Calculated properties

With r²SCAN, we obtain for AlLi$_2$B in F$\bar{4}$3m a ρ$_{calc}$ of 2.01 g/cm^3 and a cohesion energy of 3.17 eV atom⁻¹.
With r2SCAN+rVV10, we obtain for V$_3$Ra$_2$K$_2$F$_{12}$ in P3m1 a ρ$_{calc}$ of 5.40 g/cm^3, a formation energy with respect to competing phases of 29 meV atom⁻¹ and a cohesion energy of 5.02 eV atom⁻¹.
Calculations on K2WTcO6 in P4/mmm with r²SCAN yield a ρ$_{calc}$ of 6.28 g/cm^3 and a cohesion energy of 5.45 eV atom⁻¹.
Calculations on IrLaAs$_2$ in Pnma with r²SCAN yield a ρ$_{calc}$ of 9.30 g/cm^3, a cohesion energy of 5.18 eV atom⁻¹ and a D(E$_F$) of 0.379 per eV per atom.
With r²SCAN, we obtain for IrCoMnSi in F$\bar{4}$3m a ρ$_{calc}$ of 11.23 g/cm^3, a formation energy with respect to competing phases of -11 meV atom⁻¹, a cohesion energy of 5.50 eV atom⁻¹ and a D(E$_F$) of 0.22 per eV per atom.
With r²SCAN, we obtain for V$_4$B$_5$C in Cmcm a ρ$_{calc}$ of 5.42 g/cm^3, a formation energy with respect to competing phases of 26 meV atom⁻¹, a cohesion energy of 6.50 eV atom⁻¹ and a D(E$_F$) of 0.39 per eV per atom.
In experiments on Li7Si2 (Pbam), the density is 1.292 g/cm³. With HSE06, we obtain for Li$_7$Si$_2$ in P$\bar{3}$m1 a ρ$_{calc}$ of 1.33 g/cm^3.
With PBE, we obtain for AgSbCl$_6$ in R$\bar{3}$ a ρ$_{calc}$ of 3.29 g/cm^3, a formation energy with respect to competing phases of -2 meV atom⁻¹ and a cohesion energy of 2.37 eV atom⁻¹.